SiTe₃Y (space group P3̄1m, trigonal), nanosheet, 1 monolayer
functional: r2SCAN+D3(BJ)
ionization potential (IP): 5.9 eV

AgSSrTe₂Y (space group Cmcm, orthorhombic), neutral vacancy on the Y sublattice, 36-site supercell
functional: r2SCAN+D3(BJ)-ATM
remark: doubtful: the cell, or its vacuum, may be too small for this result
cell spin magnetic moment: 0.000 Bohr magnetons
maximum atom-resolved spin moment: 0.000 Bohr magnetons